First-principles data

| Compound | Symmetry | Functional | Remark | Bulk over shear modulus | Longitudinal sound speed [km/s] | Transverse sound speed [km/s] | Mean sound speed [km/s] | Debye temperature [K] | Minimum lattice thermal conductivity [W/(m K)] |
|---|---|---|---|---|---|---|---|---|---|
| orthorhombic Sc₃GaS₂ | No. 71 | r2SCAN | metallic, and in good metals electrons carry most of the heat | 1.53 | 6.55 | 3.87 | 4.29 | 480 | 1.1 |
| cubic MgZrIrAl | No. 216 | r2SCAN | - | 2.23 | 5.35 | 2.84 | 3.17 | 370 | 0.94 |
| Ba3Cu2 | P-3m1 | r2SCAN | metallic, and in good metals electrons carry most of the heat | 1.94 | 2.56 | 1.42 | 1.58 | 142 | 0.27 |
| rhombohedral La₃O₃Se | No. 148 | r2SCAN | - | 1.95 | 4.91 | 2.71 | 3.02 | 321 | 0.73 |
| orthorhombic Sc₃CAs | No. 63 | r2SCAN | metallic, and in good metals electrons carry most of the heat | 1.46 | 6.97 | 4.17 | 4.61 | 531 | 1.3 |
| tetragonal Ta₂NbRu | No. 123 | r2SCAN | metallic, and in good metals electrons carry most of the heat | 2.40 | 5.12 | 2.65 | 2.97 | 345 | 0.88 |
| trigonal Ca₄Pd₂Ag₃ | No. 164 | r2SCAN | metallic, and in good metals electrons carry most of the heat | 2.62 | 3.61 | 1.81 | 2.03 | 213 | 0.50 |
| perovskite YScO₃ | - | r2SCAN | - | 1.99 | 7.77 | 4.26 | 4.75 | 613 | 1.7 |
| cubic TaNb₆Ga | No. 200 | r2SCAN | metallic, and in good metals electrons carry most of the heat | 2.51 | 5.37 | 2.74 | 3.07 | 350 | 0.89 |
| rhombohedral ScMo₂Fe₉ | No. 166 | r2SCAN | metallic, and in good metals electrons carry most of the heat | 1.79 | 6.14 | 3.47 | 3.86 | 486 | 1.3 |
| filled skutterudite NdRu₄P₁₂ | - | r2SCAN | metallic, and in good metals electrons carry most of the heat | 1.58 | 7.44 | 4.36 | 4.83 | 577 | 1.4 |
| orthorhombic Sr₂RhIrAl₄ | No. 38 | r2SCAN | metallic, and in good metals electrons carry most of the heat | 1.66 | 4.56 | 2.64 | 2.93 | 310 | 0.69 |